Computed values

| Formula | Symmetry | System | Method | Remark | Result |
|---|---|---|---|---|---|
| TaW3Mo8 | Immm | (001) surface, 9.4 Å film | WC | - | theoretical band-gap energy 0.00 eV |
| Ag3 Ga2 Zn3 | #12 | (010) surface, 8.5 Å slab | HISS | - | workfunction 4.20 eV |
| Al4 As2 Ga1 P3 | #8 | neutral Ga-on-P antisite (site 3 of 3), calculated in a cell of 30 atoms | r²SCAN | - | average outward breathing displacement of the defect's nearest neighbours 0.074 Å; greatest distance moved by any host atom 0.132 Å |
| O4 Ti1 V1 | #29 | substitutional Sb impurity at the vanadium site, site fraction 1/8 | PBE0 | - | total spin moment per cell 8 μB; largest local spin magnetic moment μ_spin 1.597 μB |
| Cd1 Li1 P1 Se4 | #82 | (100) surface, 12.4 Å slab | HISS+SOC | - | EA 3.52 eV |
| N2SI2 | P21/c | sheet, 1 layer | r2SCAN+D3(BJ) | - | me* 1.31 m₀ |
| Mg1 Pt1 Si1 | #62 | substitutional Al impurity at the Si site, site fraction 1/16 | r²SCAN | - | lattice parameter a 6.534 Å; b 4.093 Å; lattice constant c 7.205 Å; avg. dopant–NN distance (4 neighbors) 2.517 Å; change in cell volume per atom 0.333 % |
| As2 P1 S1 Sc4 | #74 | - | HSE | doubtful: it includes the strain energy of another functional's geometry | formation enthalpy -1.77 eV per atom |
| Cd8 S6 Se1 Te1 | #6 | - | DFT-LDA | - | cell volume per atom 25.5 A^3/atom |
| Mo3ReS4Se4 | Pmm2 | neutral Se vacancy (next to 3 Mo), 24-atom cell | HISS | - | density of states within about 0.4 eV of the Fermi energy 0.182 states/eV per atom |
| LaIrRhSb2 | P4/nmm | (100) surface, 9.1 Å film | r2SCAN+SOC | - | workfunction 4.10 eV |
| Ga3 Zn1 Zr2 | #166 | neutral O in an interstitial position, 24-atom cell, chemical potentials of the pure elements | HSE | doubtful: it includes the strain energy of another functional's geometry | defect formation energy -1.49 eV |
| Mn1 O4 Pd1 | #12 | 2D slab, 1L | HSE | not the ground state | EA 6.13 eV |
| Cd3Se2Te | Imm2 | S substituting for Se, 1 in 10 | HSE | doubtful: it includes the strain energy of another functional's geometry | substitution energy 0.03 eV |
| Al1 As4 Ga4 Sb1 | #160 | (11-20) surface, 8.1 Å slab | DFT-LDA | - | EA 4.10 eV |
| F1 Pb3 Sr5 | #69 | neutral Pb vacancy (9-fold site), calculated in a cell of 36 atoms | GGA-PBEsol | - | density of states within about 0.4 eV of the Fermi energy 0.540 states/eV per atom |